Computed values

We ran SevenNet-0 (machine-learned potential) on substitutional Lu on the Sc site (Lu_Sc) in MoSc2Si2 in P4/mbm, tetragonal (substitution level 1/12) and found that its substitution energy is 0.26 eV. We ran vdW-DF-C09 on Ag3AuCu in C2/c, monoclinic (remark: doubtful: it includes the strain energy of another functional's geometry) and found that its ΔEf is 0.03 eV atom⁻¹. We ran r2SCAN on a neutral vacancy on the Ni sublattice (V_Ni) in Zn5Ag2Ni in I4/mmm, tetragonal (supercell of 32 atoms) and found that its average nearest-neighbor outward relaxation at the defect site is 0.003 angstrom and its largest displacement magnitude among host-lattice atoms is 0.102 angstrom. We ran DD-RSH-CAM on a neutral O interstitial (O_i) in AlScLu2O6 in R3, rhombohedral (supercell of 40 atoms) and found that its calculated width of the largest electronic gap close to EF is 7.415 eV and its calculated HOMO-LUMO energy gap ΔEHL is 7.415 eV.